Simulation summary

Formula	Space group	Functional	Result
RbY(TeO₃)₂	Pnma	DFT-r2SCAN	Rb-site Vzz 4.04 ×10²¹ V/m²; asymmetry parameter of the electric field gradient at Rb 0.15; absolute value of the nuclear quadrupole coupling constant of rubidium 13.1 MHz; highest pure quadrupole resonance frequency of rubidium 6.55 MHz; Y-site Vzz 1.85 ×10²¹ V/m²; asymmetry parameter of the electric field gradient at Y 0.30
Hf₆NbSn₂	P-62m	DFT-r2SCAN	Nb-site Vzz 3.11 ×10²¹ V/m²; asymmetry parameter of the electric field gradient at Nb 0.00; absolute value of the nuclear quadrupole coupling constant of niobium 24.1 MHz; highest pure quadrupole resonance frequency of niobium 4.02 MHz; Sn-site Vzz 4.06 ×10²¹ V/m²; asymmetry parameter of the electric field gradient at Sn 0.00
Tl₂PaSb₂Se₆	C2/m	r²SCAN+rVV10	Tl-site Vzz -6.63 ×10²¹ V/m²; asymmetry parameter of the electric field gradient at Tl 0.06; Sb-site Vzz -2.75 ×10²¹ V/m²; asymmetry parameter of the electric field gradient at Sb 0.03; absolute value of the nuclear quadrupole coupling constant of antimony 36.1 MHz; highest pure quadrupole resonance frequency of antimony 10.8 MHz
LaBi₇Ti₆O₂₄	P1	DFT-r2SCAN	La-site Vzz 6.05 ×10²¹ V/m²; asymmetry parameter of the electric field gradient at La 0.19; absolute value of the nuclear quadrupole coupling constant of lanthanum 30.1 MHz; highest pure quadrupole resonance frequency of lanthanum 6.43 MHz
ScSiTe₃	P-31m	r²SCAN+rVV10	Te-site Vzz 39.5 ×10²¹ V/m²; asymmetry parameter of the electric field gradient at Te 0.04
CsW₃Br₃Cl₄	P-31c	r²SCAN+U+rVV10	W-site Vzz -34.2 ×10²¹ V/m²; asymmetry parameter of the electric field gradient at W 0.09; Br-site Vzz 20.8 ×10²¹ V/m²; asymmetry parameter of the electric field gradient at Br 0.22; absolute value of the nuclear quadrupole coupling constant of bromine 155 MHz; highest pure quadrupole resonance frequency of bromine 78.2 MHz
PdSnAs₂	C2/m	DFT-r2SCAN	Sn-site Vzz 20.2 ×10²¹ V/m²; asymmetry parameter of the electric field gradient at Sn 0.40; As-site Vzz -11.6 ×10²¹ V/m²; asymmetry parameter of the electric field gradient at As 0.26; absolute value of the nuclear quadrupole coupling constant of arsenic 87.3 MHz; highest pure quadrupole resonance frequency of arsenic 44.1 MHz
La₂Rh₃CuSn₄	P-4m2	DFT-r2SCAN	La-site Vzz 4.99 ×10²¹ V/m²; asymmetry parameter of the electric field gradient at La 0.58; absolute value of the nuclear quadrupole coupling constant of lanthanum 24.8 MHz; highest pure quadrupole resonance frequency of lanthanum 5.14 MHz; Cu-site Vzz 1.33 ×10²¹ V/m²; asymmetry parameter of the electric field gradient at Cu 0.00
TaNbGe	Fmmm	DFT-r2SCAN	Ta-site Vzz -9.90 ×10²¹ V/m²; asymmetry parameter of the electric field gradient at Ta 0.98; absolute value of the nuclear quadrupole coupling constant of tantalum 759 MHz; highest pure quadrupole resonance frequency of tantalum 146 MHz; Nb-site Vzz 4.15 ×10²¹ V/m²; asymmetry parameter of the electric field gradient at Nb 0.87
YPt4GaAl2	R-3m	DFT-r2SCAN	Al-site Vzz 3.06 ×10²¹ V/m²; asymmetry parameter of the electric field gradient at Al 0.00; absolute value of the nuclear quadrupole coupling constant of aluminum 10.8 MHz; highest pure quadrupole resonance frequency of aluminum 3.25 MHz
SrIrGa₃	Cmcm	DFT-r2SCAN	Sr-site Vzz 1.92 ×10²¹ V/m²; asymmetry parameter of the electric field gradient at Sr 0.70; absolute value of the nuclear quadrupole coupling constant of strontium 14.2 MHz; highest pure quadrupole resonance frequency of strontium 2.26 MHz
Sr3MgSiN4	Pnna	DFT-r2SCAN	Mg-site Vzz -2.43 ×10²¹ V/m²; asymmetry parameter of the electric field gradient at Mg 0.16; absolute value of the nuclear quadrupole coupling constant of magnesium 11.7 MHz; highest pure quadrupole resonance frequency of magnesium 3.49 MHz; Si-site Vzz -1.56 ×10²¹ V/m²; asymmetry parameter of the electric field gradient at Si 0.43
Ca₂Pt₄Sn₃	Cmce	DFT-r2SCAN	Ca-site Vzz 2.42 ×10²¹ V/m²; asymmetry parameter of the electric field gradient at Ca 0.60; absolute value of the nuclear quadrupole coupling constant of calcium 2.38 MHz; highest pure quadrupole resonance frequency of calcium 0.491 MHz
C₁₂H₂₀F₂GeN₂O₂	C2/c	r²SCAN+rVV10	N-site Vzz -7.55 ×10²¹ V/m²; asymmetry parameter of the electric field gradient at N 0.07; absolute value of the nuclear quadrupole coupling constant of nitrogen 3.73 MHz; highest pure quadrupole resonance frequency of nitrogen 2.87 MHz; Ge-site Vzz -26.3 ×10²¹ V/m²; asymmetry parameter of the electric field gradient at Ge 0.10
Rb₃PuV₂O₈	P-3m1	r²SCAN+U	V-site Vzz -2.21 ×10²¹ V/m²; asymmetry parameter of the electric field gradient at V 0.08; absolute value of the nuclear quadrupole coupling constant of vanadium 2.78 MHz; highest pure quadrupole resonance frequency of vanadium 0.595 MHz
K3Y(BO3)2	Pnnm	DFT-r2SCAN	Y-site Vzz 1.09 ×10²¹ V/m²; asymmetry parameter of the electric field gradient at Y 0.32; B-site Vzz 2.63 ×10²¹ V/m²; asymmetry parameter of the electric field gradient at B 0.01; absolute value of the nuclear quadrupole coupling constant of boron 2.58 MHz; highest pure quadrupole resonance frequency of boron 1.29 MHz
HfGe₂	Fddd	DFT-r2SCAN	Hf-site Vzz -7.99 ×10²¹ V/m²; asymmetry parameter of the electric field gradient at Hf 0.38; absolute value of the nuclear quadrupole coupling constant of hafnium 651 MHz; highest pure quadrupole resonance frequency of hafnium 137 MHz; Ge-site Vzz -12.0 ×10²¹ V/m²; asymmetry parameter of the electric field gradient at Ge 0.39
Ba₂PdAg	P4/mmm	DFT-r2SCAN	Ba-site Vzz -0.07 ×10²¹ V/m²; asymmetry parameter of the electric field gradient at Ba 0.00; absolute value of the nuclear quadrupole coupling constant of barium 0.383 MHz; highest pure quadrupole resonance frequency of barium 0.191 MHz; Pd-site Vzz -0.31 ×10²¹ V/m²; asymmetry parameter of the electric field gradient at Pd 0.00
C₄H₆N₂OS	P2₁2₁2₁	r²SCAN+rVV10	O-site Vzz 16.5 ×10²¹ V/m²; asymmetry parameter of the electric field gradient at O 0.27; absolute value of the nuclear quadrupole coupling constant of oxygen 10.2 MHz; highest pure quadrupole resonance frequency of oxygen 3.01 MHz; S-site Vzz -19.8 ×10²¹ V/m²; asymmetry parameter of the electric field gradient at S 0.25
LaFeSi	P4/nmm	DFT-r2SCAN	La-site Vzz 3.41 ×10²¹ V/m²; asymmetry parameter of the electric field gradient at La 0.12; absolute value of the nuclear quadrupole coupling constant of lanthanum 17.0 MHz; highest pure quadrupole resonance frequency of lanthanum 3.64 MHz; Fe-site Vzz 0.76 ×10²¹ V/m²; asymmetry parameter of the electric field gradient at Fe 0.98
12R-Rb₂LiFeF₆	-	r²SCAN+U	Li-site Vzz 0.066 ×10²¹ V/m²; asymmetry parameter of the electric field gradient at Li 0.00; absolute value of the nuclear quadrupole coupling constant of lithium 0.063 MHz; highest pure quadrupole resonance frequency of lithium 0.032 MHz
La₂FeZnN	P4/mmm	DFT-r2SCAN	La-site Vzz -22.4 ×10²¹ V/m²; asymmetry parameter of the electric field gradient at La 0.03; absolute value of the nuclear quadrupole coupling constant of lanthanum 111 MHz; highest pure quadrupole resonance frequency of lanthanum 23.9 MHz; Fe-site Vzz -7.20 ×10²¹ V/m²; asymmetry parameter of the electric field gradient at Fe 0.00
LaRhSi	P2₁3	DFT-r2SCAN	Si-site Vzz 4.04 ×10²¹ V/m²; asymmetry parameter of the electric field gradient at Si 0.00
SrRhZn₃	P4/nmm	DFT-r2SCAN	Sr-site Vzz 4.50 ×10²¹ V/m²; asymmetry parameter of the electric field gradient at Sr 0.00; absolute value of the nuclear quadrupole coupling constant of strontium 33.2 MHz; highest pure quadrupole resonance frequency of strontium 5.53 MHz; Rh-site Vzz -4.29 ×10²¹ V/m²; asymmetry parameter of the electric field gradient at Rh 0.00